DFT results

CsTi6O6N3 (P-31m); r2SCAN meta-GGA; mass density 4.18 g/cm^3; energy above the lowest-energy combination of other phases 21 meV/atom; cohesive energy of the solid 6.42 eV per atom; density of states at the Fermi level 0.45 per eV per atom
intermetallic FePd (P2/m); r2SCAN meta-GGA; mass density 9.80 g/cm^3; energy above the lowest-energy combination of other phases 59 meV/atom; cohesive energy of the solid 4.45 eV per atom; density of states at the Fermi level 0.63 per eV per atom
intermetallic ThFeCoAl (Pmma); r2SCAN meta-GGA; mass density 8.57 g/cm^3; energy above the lowest-energy combination of other phases 55 meV/atom; cohesive energy of the solid 5.00 eV per atom; density of states at the Fermi level 0.61 per eV per atom
La2O2(CN2) (P-3m1); r²SCAN+rVV10; mass density 5.04 g/cm^3; energy above the lowest-energy combination of other phases -50 meV/atom; cohesive energy of the solid 6.85 eV per atom
NaGe2N3 (Cmc21); r2SCAN meta-GGA; mass density 4.76 g/cm^3; energy above the lowest-energy combination of other phases -124 meV/atom; cohesive energy of the solid 4.19 eV per atom
BaHf6N8 (P-31m); r2SCAN meta-GGA; mass density 8.66 g/cm^3; energy above the lowest-energy combination of other phases 118 meV/atom; cohesive energy of the solid 6.93 eV per atom
Mg2Zn3TeS4 (P1); r2SCAN meta-GGA; mass density 3.70 g/cm^3; energy above the lowest-energy combination of other phases 53 meV/atom; cohesive energy of the solid 3.31 eV per atom
AlTi17O36 (I-4m2); r²SCAN+U; mass density 3.83 g/cm^3; energy above the lowest-energy combination of other phases 28 meV/atom; density of states at the Fermi level 0.14 per eV per atom
Yb2Si5N8 (Cc); r2SCAN meta-GGA; mass density 5.52 g/cm^3; energy above the lowest-energy combination of other phases 1 meV/atom; cohesive energy of the solid 5.76 eV per atom
Ta2RuOs (Fm-3m); r²SCAN+rVV10; mass density 17.18 g/cm^3; cohesive energy of the solid 8.31 eV per atom; density of states at the Fermi level 0.816 per eV per atom
In5Os(BO3)6 (P-1); r2SCAN meta-GGA; mass density 6.00 g/cm^3; energy above the lowest-energy combination of other phases 50 meV/atom; cohesive energy of the solid 5.76 eV per atom
lanthanum copper oxide (La10Cu7O22) (Cmmm); r²SCAN+U+rVV10; mass density 6.75 g/cm^3; energy above the lowest-energy combination of other phases 31 meV/atom
gold titanium nitride (Au2Ti4N3) (P-3m1); r2SCAN meta-GGA; mass density 9.56 g/cm^3; energy above the lowest-energy combination of other phases 32 meV/atom; density of states at the Fermi level 0.56 per eV per atom
cobalt nickel gallium germanide (CoNi2Ga3Ge) (R-3m); r2SCAN meta-GGA; mass density 8.23 g/cm^3; cohesive energy of the solid 4.03 eV per atom; density of states at the Fermi level 0.296 per eV per atom
hafnium tin oxide (HfSn6O8) (R-3); r2SCAN meta-GGA; mass density 5.90 g/cm^3; cohesive energy of the solid 5.04 eV per atom
HoPSe4 (P-1); r²SCAN+rVV10; mass density 5.31 g/cm^3; energy above the lowest-energy combination of other phases -28 meV/atom